{"compound": "MgSiO3", "space_group": "Cm", "system": "+1.5% biaxial strain in the (100) plane", "method": "SevenNet-0 (machine-learned potential)", "remark": "doubtful: it relaxed to a cell whose proportions differ from the given one's by over 8%", "E_strain [meV/atom]": 3.076, "average in-plane normal stress (+ tensile, − compressive) [GPa]": 3.082}